DFT results

When RbPO$_3$ (Cmcm) is calculated with r²SCAN, the shear modulus is 11 GPa and the Young's modulus is 28 GPa.

When AlBeBO4 (Cmcm) is calculated with HSE06, the computed band gap is 8.07 eV.

When Fe$_4$W$_3$Ti (Im-3m) is calculated with r²SCAN, the formation energy is 0.14 eV/atom.

We ran r2SCAN+rVV10 on FeZn$_2$LiTe$_4$ (I-42m) and found that its bulk modulus is 41 GPa.

We ran r²SCAN on Ta$_3$Ir$_3$Sr$_2$Ba$_4$O$_{18}$ (P-3m1) and found that its shear modulus is 93 GPa and its Young's modulus is 240 GPa.

We ran r²SCAN on RhMg$_2$H$_5$ (P4/nmm) and found that its volume is 8.9 Å³/atom.

When a (103)-oriented surface of Cr$_2$CdSeS$_3$ (Imm2) is calculated with r²SCAN (remark: may be polar), the surface energy is 0.82 J/m2.

We ran DD-r2SCANH with spin-orbit coupling on NbMg$_2$N$_3$ (Ama2) and found that its excess of the least direct gap over the band gap by DD-r2SCANH is 0.00 eV.